DFT results

* BiSbS3 (C2/m): HSE06@PBE calculated band gap Eg 1.1 eV
* Si2N2O (Cmc21), +3% biaxial strain in the (100) plane: PBE+D3 calculated band gap Eg 4.7 eV